Simulation summary

Ta$_{4}$C$_{5}$(130) surface (I4/m)
functional: DFT (r2SCAN)
surface energy: 1.51 J/m2

TaMo4Si (P42/mmc), (116) surface
functional: DFT (r2SCAN)
surface energy: 2.64 J/m2

Mg$_{3}$FeGeO$_{6}$(021) surface (C2)
functional: DFT (r2SCAN)
surface energy: 1.15 J/m2

HfRh (Pm-3m), (211) surface
functional: DFT (r2SCAN)
surface energy: 1.76 J/m2